Within hybrid DFT (HSE06), a defect pair of a B dopant on a Ga site and a Ga vacancy defect in GaN (charge 0, spin 3/2, about C1 symmetry, nucleus: Ga with 4 N at 1.93 to 1.99 Å, 1.99 Å from the atom with the most spin) is found to have an e²qQ/h for ⁶⁹Ga of 16.3 MHz, a η_Q of 0.46, a Voronoi spin population of the atom of -0.007 electrons, a s-projected spin magnetization within the atom's PAW sphere of -0.006 electrons, an integrated p spin density inside the atomic PAW sphere of -0.011 electrons and an atomic d spin population ρ_d (PAW sphere) of 0.007 electrons.